First-principles data

Compound  Symmetry  Case  Functional  Energy relative to the unstrained structure [meV per atom]  Average in-plane normal stress (+ tensile, − compressive) [GPa]
HfSnO₄  P2₁/m, monoclinic  under biaxial strain of +1% in the (010) plane, other dimensions fixed  PET-OMat-S (machine-learned potential)  2.256  2.945